Computed values

CsAgO (space group Cmcm) / MACE-MPA-0 (machine-learned potential) / G_Hill: 7.44 GPa / Young's modulus (Voigt–Reuss–Hill average): 20.13 GPa / isotropic Poisson ratio (VRH): 0.353 / polycrystalline longitudinal sound velocity: 2.658 km s⁻¹ / transverse sound velocity v_t of the polycrystalline aggregate: 1.268 km s⁻¹ / elastic Debye temperature θ_D: 135.6 K